Simulation summary

| Crystal | Symmetry | Case | Theory | Remark | Result |
|---|---|---|---|---|---|
| rhombohedral YOF | - | Ag_Y | DD-RSH-CAM | less sure for a partly filled d or f shell; the carriers may be the host's own; a charge may not be stable; the host's gap may be too wide | (0/+2) defect level above the top of the valence band 2.49 eV; (0/+2) defect level below the bottom of the conduction band 6.03 eV |
| ordered Mg0.5Zn0.5O | Pmc21, No. 26 | Ru_i, an ordered alloy | r2SCAN with HSE06 band edges | a lower state may be missing; less sure for a partly filled d or f shell; a charge may not be stable; the host's gap may be too narrow | (0/+1) defect level above the top of the valence band 3.08 eV; (0/+1) defect level below the bottom of the conduction band 0.79 eV |
| rhombohedral LaAlO3 | R-3c | interstitial Mo | DD-RSH-CAM | a lower state may be missing; the guest may have taken a host atom's site; less sure for a partly filled d or f shell; r2SCAN misplaces the host's 4f levels; the host's gap may be too wide; this method missed its lab check | (+4/+5) defect level above the top of the valence band 2.53 eV; (+4/+5) defect level below the bottom of the conduction band 3.89 eV; (+2/+4) defect level above the top of the valence band 3.23 eV; (+2/+4) defect level below the bottom of the conduction band 3.18 eV |
| argutite (GeO2) | - | Sb_Ge–As_Ge, in its lowest form at each charge | HSE06 | the pair may not be bound; its two charges lie on unlike sites or axes; not checked against measurements | (0/+2) defect level above the top of the valence band 3.27 eV; ∂(ε(+2/0) − E_VBM)/∂P 33 meV/GPa; d[EC − ε(+2/0)]/dP 20 meV/GPa |
| bixbyite In2O3 | - | O_i–H_i, net spin 1 μB at charge 0 and 0 μB at charge -1 | r²SCAN | one charge is never the lowest (negative U); this method missed its lab check | (-1/0) defect level above the top of the valence band 0.97 eV; (-1/0) defect level below the bottom of the conduction band 0.70 eV |
| ordered Hf0.5Zr0.5O2 | Cmmm, No. 65 | La_Hf | HSE06 | less sure for a partly filled d or f shell; the host's gap may be too narrow; not checked against measurements | (-1/+1) defect level above the top of the valence band 0.65 eV; (-1/+1) defect level below the bottom of the conduction band 4.71 eV |
| ordered Ga0.75Al0.25P | P-43m, No. 215 | Ir_Al, an ordered alloy | G₀W₀@r2SCAN + r2SCAN relaxation energies | spin-orbit coupling matters here, and is left out; less sure for a partly filled d or f shell; a lower state may be missing; not converged with the cell's size; not checked against measurements | (+1/+2) defect level above the top of the valence band 0.34 eV |
| Lu_Mo in free-standing monolayer 2H-MoS2 | - | - | r2SCAN+rVV10 | such values missed their lab check | (-2/-1) defect level above the top of the valence band 1.84 eV; (-2/-1) defect level below the bottom of the conduction band -0.07 eV; defect level ε(-1/-2) with respect to the vacuum level -4.32 eV |